Simulation summary

DFT-r2SCAN gives a film with its surfaces parallel to the (11-20) planes of BeP2Rb4 (about 9 Å thick (on the ordered crystal's own axes), with Cd for the outermost Be) an ionization energy of 2.74 eV.
LDA+U predicts that Cu6InO8 [Fm-3m] has a density of states within about 0.4 eV of the Fermi level of 0.419 states/eV per atom.
AM05 predicts that the (0001) surface of MnNi3 [P63/mmc] (4.0 Å film) (remark: doubtful: it includes the strain energy of another functional's geometry) has a surface energy of 2.65 J/m2.
HSEsol gives the (110) surface of Nb5Mo4 [I4/mmm] (20.4 Å film) a work function of 4.68 eV.